{"compound": "zinc-blende GaAs", "space_group": "F-43m", "system": "As on Ga's site next to C on As's site, charge 0, C3v symmetry", "method": "RPBE at r2SCAN's lattice", "defect bond length d_C-As from a single-k-point calculation in the 64-site supercell [angstrom]": 2.062}